Computed values

Q: What does r²SCAN+rVV10 give for AlN(0001), with OH on three in four of the top Al atoms and H2O on the rest, after adsorbing 2.0 HCl per nm² (1.00 nm² cell) (remark: a rebuilt layer, which a real surface needn't reach; from a provisional projection; the polar slab has an unscreened field; the starting surface has a lower form)?
A: The mean Cl-Al ICOHP for added Cl bonded to 1 Al is -7.39 eV and the mean Cl-Al bond order (ICOBI) for added Cl bonded to 1 Al is 0.87.